C54-titanium disilicide, at 4 GPa by PBEsol -> largest Ti–ligand distance in the first coordination shell 2.724 Å, ΔV/V -2.469 %